Calculated properties

| Formula | Symmetry | System | Theory | Remark | Result |
|---|---|---|---|---|---|
| intermediate species formed as Rh(CH2CHCH2)(CO)2 and HI undergo gas-phase protonolysis to RhI(CO)2 and CH3CHCH2 | - | singlet, with only the breaking Rh–C and forming Rh–I bonds present among the reacting bonds | PBE0-D3(BJ)//ωB97X-D3(BJ) | not checked against measurements | H_rel (298 K, separated reactants as zero) -31.5 kJ mol⁻¹ |
| H interstitial in amorphous In-Ga-Zn-O (In:Ga:Zn = 1:4:1) | - | realization no. 5 of the 174-atom cell, electron chemical potential at the CBM, atomic reference ½H2 | HISS | a learned potential made the glass; the activation energy is too high, to judge by measurements; the highest saddle's energy is only estimated | ΔEf(min) + ΔEm(long-range) for charge state +1 0.98 eV |
| step in which adsorbed Al(CH3)2 and adsorbed RhF6 react to give adsorbed Al(CH3)2F and adsorbed RhF5 on Al/Rh-terminated RhAl(110) | - | - | harmonic transition-state theory on rev-vdW-DF2 | this method missed its lab check on barriers; only an estimate, as no saddle converged | log10 of the reverse rate constant in s⁻¹ at 300 °C, per site at unit coverages -23.5 |
| β1-Cu3Al | - | r²SCAN geometry | LAK + Boltzmann transport with a constant mean free path | not checked against measurements; the lattice has imaginary phonons at 295 K in one or more functionals | orbital magnetoresistance with the field perpendicular to the current (three-axis average, field × mean free path = 100 T nm) 0.74 %; orbital magnetoresistance with the field perpendicular to the current (three-axis average, field × mean free path = 1000 T nm) 16 %; longitudinal orbital magnetoresistance Δρ/ρ at Bℓ = 100 T nm, averaged over three axes 0.23 %; longitudinal orbital magnetoresistance Δρ/ρ at Bℓ = 1000 T nm, averaged over three axes 7.3 % |
| one potassium atom on an unsupported 1T-HfSe2 monolayer with two selenium vacancies, one on each side, at the closest possible distance | - | - | r²SCAN+rVV10 | not checked against measurements; the empty opening is metastable | permeation barrier across the sheet, referenced to the landing site 2.34 eV |
| (100) surface of β-ZrF4 with one ZrF4 unit added | - | reaction Zr* + 4 F* + Hacac(g) → ZrF3(acac)(g) + HF(g) at the added Zr atom (originally bonded to 6 F), 1.54 nm² surface cell | rev-vdW-DF2//r²SCAN+rVV10 | r2SCAN+rVV10 missed its lab check on which materials etch | energy of the overall reaction per atom removed 1.22 eV |
| rutile GeO2 | #136 | V_O–Si_Ge, charge state 0 | DFT-r2SCAN | such values missed their lab check | ΔEB(O 1s) relative to the perfect crystal (initial state, mean of 4 atoms 1.9 Å from the defect centre) 0.25 eV; ΔEB(Ge 2p) relative to the perfect crystal (initial state, mean of 2 atoms 2.6 Å from the defect centre) -0.30 eV; O 1s EB(defective) − EB(pristine) in the initial-state picture for an atom 2.8 Å from the defect centre 0.41 eV; Ge 2p EB(defective) − EB(pristine) in the initial-state picture for an atom 2.9 Å from the defect centre 0.16 eV; ΔEB(O 1s) relative to the perfect crystal (initial state, mean of 2 atoms 3.0 Å from the defect centre) 0.00 eV; ΔEB(O 1s) relative to the perfect crystal (initial state, mean of 4 atoms 3.3 Å from the defect centre) -0.05 eV |
| Co1 Si1 | #198 | freestanding 0.88 nm thick membrane with (100) surface orientation, made, at 300 K, transport along the less conducting in-plane <100> axis, 16 atomic layers thick, two Co/Si surfaces each cut 0.87 Å above the adjacent Co/Si layer | DFT-r2SCAN | not checked against measurements; magnetic here, unlike the bulk, perhaps spuriously; functionals differ widely on its moments | width-normalized ballistic conductance at ΔEF = -0.2 eV 3.06 G₀/nm; width-normalized ballistic conductance at ΔEF = -0.1 eV 2.30 G₀/nm; width-normalized ballistic conductance at ΔEF = +0.1 eV 1.63 G₀/nm; width-normalized ballistic conductance at ΔEF = +0.2 eV 2.57 G₀/nm |
| Ru(0001) surface covered by disordered RuO2 with 3.8 OH/nm² (Ru native-oxide model) | - | reaction O-H* + WF6 → O-WF5* + HF, 1.57 nm² supercell, gas pressure 10 Pa | transition-state theory on rev-vdW-DF2//r²SCAN+rVV10 | this method missed its lab check on sticking probabilities; a lower path may exist; includes a rearrangement of the surface; its electronic state is in doubt; one patch of a glass that a learned potential made; with estimated vibrations | Arrhenius Ea of the reaction from the adsorbed state at 250 °C 0.77 eV; log10(k/s⁻¹) from the adsorbed state at 250 °C 5.9 |
| SiH4 adsorbed on Ni/Si-terminated NiSi(111) precovered with 1.9 (Cp) per nm² | - | 1.54 nm² cell | RPBE//rev-vdW-DF2 | the same calculation in rev-vdW-DF2 missed its lab check on clean surfaces; the clean surface's cell may differ in width | adsorption energy penalty vs. the clean surface (positive = weaker binding) -0.08 eV |
| O vacancy that has trapped two H in amorphous In–Ga–Zn oxide of composition In:Ga:Zn = 2:1:3 | - | - | HISS | a learned potential made the glass; not checked against measurements | σ(ΔE) over sites per H for vacancy filling from H2(g), q_empty = 0, q_filled = 0, EF = E_CBM 0.35 eV; σ(ΔE) over sites per H for vacancy filling from H2(g), q_empty = +2, q_filled = 0, EF = E_CBM 0.24 eV |
| Si(100)-(2×1), with one H on each dimer atom, then modified (added HF: 0.8 per nm²) | - | recoil ejection of F from the surface, kick along the outward normal to the F atom, which has 1 F-Si bond to the surface and is outermost, 1.18 nm² cell at 0 K, one trajectory after a recoil of 7.33 eV | r²SCAN molecular dynamics | - | spin moment inside the atomic spheres of the fluorine at 75.3 fs 0.51 μB |
| Y | #194 | 1/3[-12-10](10-11) slip | DFT-r2SCAN | - | modulus of the Burgers vector for this slip 3.682 Å |
| otherwise H-covered Si(001)-2×1, with its top three layers of Ge | - | reaction Cl* + H* → HCl(g) (recombinative desorption) at neighbouring atoms of two dimers in one row (Ge-Cl and Ge-H), 2.36 nm² surface cell | r²SCAN+rVV10 | this method missed its lab check on barriers; the saddle may be that of another motion | barrier height 2.47 eV; activation energy of the reverse reaction starting from the adsorbed products 0.05 eV; energetic span of the reaction path, desorption included (largest rise from any state to a later one) 2.47 eV |
| the gas-phase reaction SiI3OH → SiI2OH + I | - | - | a collision-limit estimate on ωB97M(2)//PBE0-D3(BJ) with Lindemann falloff | not checked against measurements | log10 of the upper limit to the rate constant in s⁻¹ at 300 °C in 100 Pa of N2 -9.9 |
| underdense amorphous InGaZnO4 of density 5.53 g/cm³ | - | Zn atom (bonded to 5 O; 3.97 Å from the defect) at interstitial H (charge -1; as H on metal; nearest metals In at 1.9 Å, In at 2.3 Å, Ga at 3.2 Å, In at 3.2 Å and In at 3.3 Å) | DFT-r2SCAN | such values missed their lab check; a learned potential made the glass; usually not the lowest form at this charge | ⁶⁷Zn quadrupolar coupling constant C_Q 17.1 MHz; asymmetry parameter η of the electric field gradient tensor 0.48 |
| P-doped 2H-MoTe2 (P63/mmc, 6.25% of Te sites substituted, 1.6×10²¹ cm⁻³) | - | layered bulk crystal, periodic neutral dopants, pristine r2SCAN+rVV10 cell, no SOC | r²SCAN on r²SCAN+rVV10 geometries | not checked against measurements; its carriers are neither clearly free nor bound; the valence band edge is ill-defined | valence band edge shift due to doping (lowest split component) -0.333 eV; spectral weight of the lowest sublevel of the split valence band edge 47 %; valence band edge shift due to doping (second split component from the bottom) 0.601 eV; spectral weight w of the second-lowest-lying state split from the VB edge 48 % |
| TiO2 (anatase, 8 f.u.) with Ti partially replaced by 3 Ga and 3 Ta | - | single stress-free SQS cell, P1, axes as in undistorted anatase, a ≤ b, mechanically clamped monodomain at 0 K | DFT-PBEsol | the same calculation in r2SCAN+rVV10 missed its lab check | large-signal permittivity along b over ±1 MV/cm 40.2; polarisation response to a 1 MV/cm field along b, in the less polarisable sense 3.40 μC/cm²; energy-storage density W at E = 1 MV/cm (E ∥ b, stiffer polarity) 1.68 J/cm³; induced polarisation along the b axis at 1 MV/cm (softer polarity) 3.53 μC/cm²; energy storage density at 1 MV/cm along b, in the softer direction 1.76 J/cm³ |
| BBB* ⟶ B2* + B* at the Ni-terminated (100) facet of δ-phase Ni2Si (lattice constants b < a < c) | - | - | harmonic transition-state theory on optB88-vdW//rev-vdW-DF2 | the same calculation in rev-vdW-DF2 missed its lab check on barriers; the saddle has no imaginary mode on a rigid slab; the surface itself rearranges | log10 of the forward rate constant in s⁻¹ at 200 °C 4.7; log10 of the forward rate constant in s⁻¹ at 300 °C 6.2; log10 of the forward rate constant in s⁻¹ at 400 °C 7.2; log10 of the reverse rate constant in s⁻¹ at 300 °C, per site at unit coverages 10.9 |
| Mo native oxide, modeled as a-MoO3 with 4.1 OH/nm² | - | reaction Hf(NMe2)4 → Hf(NMe2)3* + NMe2* (Hf(NMe2)4 = tetrakis(dimethylamido)hafnium), 1.46 nm² supercell | r²SCAN+rVV10 | this method missed its lab check on barriers; an electron probably moves on adsorption; from a constrained structure, not a true saddle; one patch of a glass that a learned potential made | transition-state energy relative to the adsorbed state 0.94 eV |
| V_O near the a-Al2O3/a-InGa3Zn2O8 interface | - | a-InGa3Zn2O8 side, 0.3 Å from interface 1, local coordination 1 Al + 1 Ga + 1 Zn | DFT-r2SCAN | one site in one model; shallow levels aren't counted; includes a wider rearrangement of the stack; a lower structure may be missing | stable charge q between the valence and conduction band edges of a-InGa3Zn2O8 2 e |
| the gas-phase dissociative electron attachment e⁻ + LaH(vinyl)2 → LaH(vinyl)⁻ + C2H3 | - | - | B2GP-PLYP-D3(BJ)//ωB97X-D3(BJ) | not checked against measurements | 0 K thermochemical limit for the reaction 2.74 eV |
| sinoite (Si2N2O) | - | V_O–N_O, charge +2, spin 1/2, about Cs symmetry, nucleus: Si with 4 N at 1.68 to 1.75 Å, 1.68 Å from the atom with the most spin, mean of 2 alike | DD-PBE0 on HSE06 geometries | - | spin density integrated over the atom's Voronoi cell 0.001 electrons |
| amorphous SiO2 with 4.1 OH per nm² | - | reaction O-H* + MoO2Cl2 → O-MoO2Cl* + HCl at a full inhibitor layer of butanoic acid (bound by nPrCOOH + OH* → C4H7O2* + H2O; 3.4 per nm²), less one molecule per cell,, 1.45 nm² cell | ωB97M-V//r²SCAN+rVV10 | not checked against measurements; one patch of a glass that a learned potential made; the slab has a lower form | energy of the transition state with respect to the separated reactants -0.31 eV; transition-state energy relative to the adsorbed state 0.48 eV; reaction energy with the products still adsorbed, referenced to the separated reactants -0.58 eV; overall energy change of reaction from isolated reactants to isolated products -0.33 eV |